Compound & Space group & Case & Functional & Remark & Result & observed \\
\hline
H2O2 on O-precovered Rh(111) (11.9 O/nm²) & - & 1.01 nm² cell & rev-vdW-DF2 & this method missed its lab check on clean surfaces & chemisorption or physisorption energy (negative if bound) -0.65 eV & - \\
aluminum antimonide & F-43m & (111) coherent twin boundary, a rotation twin & r2SCAN & not checked against measurements & fault energy per unit area 13.2 mJ/m²; unrelaxed fault energy 13.7 mJ/m² & - \\
diamond-cubic germanium & Fd-3m & Pt(Ge) center, in its lowest form at each charge & DD-r2SCAN & the spin is unsure & (0/-1) level relative to the valence band maximum 0.45 eV; dε(0/-1)/dP, referenced to the VBM 9 meV/GPa; ∂(E_CBM − ε(0/-1))/∂P 40 meV/GPa & Ge (Fd-3m): defect level above the valence band 0.2 eV (for Pt, acceptor) \\
amorphous indium gallium zinc oxide (In:Ga:Zn = 1:1:2 in atomic ratio) with interstitial hydrogen & - & 162-atom sample no. 3 & DD-PBE0 + transition-state theory with r2SCAN prefactors & a learned potential made the glass; the activation energy is too high, to judge by measurements & log10 D (cm²/s) at 100 °C, q = +1 -14.2; log10 D (cm²/s) at 200 °C, q = +1 -11.6; log10 D (cm²/s) at 300 °C, q = +1 -9.9; log10 D (cm²/s) at 400 °C, q = +1 -8.7 & - \\
luzonite Ga3AlAs4 & P-43m & interstitial Ru, an ordered alloy & DD-RSH-CAM & a lower state may be missing; this method missed its lab check & lowest stable charge state q 0.00 e & - \\
HCOOH* dissociation to COOH* and H* on the Mo(321) surface at a Cp precoverage of 2.4 nm⁻² & - & 1.67 nm² cell & r2SCAN+rVV10//rev-vdW-DF2 & the same calculation in rev-vdW-DF2 missed its lab check on clean surfaces' barriers; the layer has a lower arrangement that the search missed; the barrier may be far too high, as the path may not begin at the reactant's lowest pose & forward barrier E_a,fwd, referenced to the adsorbed reactant 0.67 eV; reverse activation energy relative to the separately adsorbed products 1.03 eV & - \\
copper dialuminide & I4/mcm & interstitial C paired with Si substituting for Cu, θ phase structure, 96-site supercell, 3.22 Å apart, sharing no host neighbours, C beside 4 Al & r2SCAN & not checked against measurements; the lone Si has another site of nearly the same energy; may not be converged with the k-mesh & binding energy (positive for attraction) 0.009 eV & - \\
HfS2 (P-3m1) with Nb replacing 11.1% of the Hf atoms, i.e. 1.7×10²¹ Nb atoms per cm³ & - & bulk layered crystal, periodic array of neutral dopants, at the undoped r2SCAN+rVV10 lattice, no spin-orbit coupling & TASK on r2SCAN+rVV10 geometries & not checked against measurements; its carriers are neither clearly free nor bound & ΔE_V on doping (host-core aligned) -0.010 eV; unfolded spectral weight of the valence band maximum 100 %; niobium character of the valence band edge 0.1 %; exchange splitting of the valence band maximum (minority minus majority spin) -0.009 eV & - \\
H_Ru defect 4.4 Å below the Ru(10-11) surface & - & H sits at the side of the vacancy, whose formation is included & RPBE on rescaled rev-vdW-DF2 geometries & the same calculation in rev-vdW-DF2 missed its lab check on pure metals & H-for-Ru substitution energy vs. ½ H2(g) and bulk Ru 2.49 eV & - \\
activated complex in the gas-phase protolytic reaction between IrCl3 and HCOOH that yields Ir(HCOO)Cl2 and HCl & - & triplet path & ωB97X-D3(BJ) & - & length of the forming H–Cl bond 1.32 angstrom; Mayer bond order of the forming H-Cl bond 0.87 & - \\
monoclinic HfO2 & P21/c & Lu on Hf's site next to W on Hf's site, charge 0, spin 1/2, about C1 symmetry, nucleus: O with 1 W at 2.12 Å and 3 Hf at 2.17 to 2.27 Å, 2.12 Å from the atom with the most spin & HSE06 & - & principal component of A(¹⁷O) with the smallest absolute value 3.84 MHz; intermediate-magnitude principal value of the ¹⁷O hyperfine tensor 5.38 MHz; ¹⁷O HFC principal value A_ii (greatest in magnitude) -10.2 MHz; core contribution to the ¹⁷O Fermi contact term 2.27 MHz & - \\
a free-standing (100) film of 8 cation layers cut from tetragonal (P42/nmc) Hf0.5Zr0.5O2 & - & indexed on a 3.6 × 3.6 × 5.2 Å cell, Hf and Zr in alternate planes, 1×2 cell, bare & one-shot HSE06 on r2SCAN+rVV10 orbitals and geometries & this method missed its lab check; it may have no barrier to the lower form; only metastable; the k-mesh can miss a band edge & bulk-based ionization potential (IP) of the surface with higher E_vac 7.82 eV; ionisation potential from the bulk valence band maximum at the lower-vacuum-level face 7.44 eV & - \\